| Crystal | Symmetry | System | Method | Frequency of the lowest Γ-point optical mode (negative values denote imaginary frequencies) [cm⁻¹] |
|---|---|---|---|---|
| In6PSb5 | C222 | at p = 0.5 GPa | PBEsol | 35.57 |